DFT results

gaseous ZnHMe, name: hydrido(methyl)zinc / B2GP-PLYP-D3(BJ)//ωB97X-D3(BJ) (remark: not checked against measurements) / vertical IE: 9.97 eV / adiabatic ionization energy: 9.44 eV
gaseous HOBr, name: hypobromous acid / CCSD(T)//ωB97X-D3(BJ) (remark: not checked against measurements) / vertical IE: 10.65 eV / adiabatic ionization energy: 10.56 eV / vertical electron affinity: 0.15 eV / adiabatic EA (anion relaxes to weakly associated fragments): 1.84 eV / VDE (fragmented anion, loosely held together): 3.97 eV
gaseous SiH3(SMe), name: (methanethiolato)silane / ωB97M-V//ωB97X-D3(BJ) (remark: not checked against measurements) / vertical IE: 9.21 eV / adiabatic ionization energy: 8.92 eV
gaseous InMe(AsH3), name: (arsine)(methyl)indium / PBE0-D3(BJ)//ωB97X-D3(BJ) (remark: not checked against measurements) / vertical IE: 7.07 eV / adiabatic ionization energy: 6.77 eV / vertical electron affinity: 0.15 eV
gaseous SiMe2(OSiH3), name: dimethyl(siloxo)silicon / B2GP-PLYP-D3(BJ)//ωB97X-D3(BJ) (remark: not checked against measurements) / vertical IE: 7.36 eV / adiabatic ionization energy: 6.02 eV / vertical electron affinity: 0.39 eV / EA_ad: 1.08 eV / anion vertical detachment energy: 1.78 eV
gaseous B(OH2), name: aquaboron / ωB97M-V//ωB97X-D3(BJ) (remark: not checked against measurements; the neutral has a lower form) / vertical IE: 6.35 eV / adiabatic ionization energy: 6.10 eV / adiabatic EA (anion relaxes to weakly associated fragments): 5.76 eV
gaseous SnMe3(acac), name: (acetylacetonato)trimethyltin / PBE0-D3(BJ)//ωB97X-D3(BJ) (remark: not checked against measurements) / vertical IE: 8.23 eV / adiabatic ionization energy: 7.33 eV / EA_ad: 0.29 eV / anion vertical detachment energy: 0.70 eV
gaseous AsCl2(SH), name: dichloro(sulfanyl)arsine / B2GP-PLYP-D3(BJ)//ωB97X-D3(BJ) (remark: not checked against measurements) / vertical IE: 10.00 eV / adiabatic ionization energy: 9.65 eV / EA_ad: 1.84 eV / anion vertical detachment energy: 3.33 eV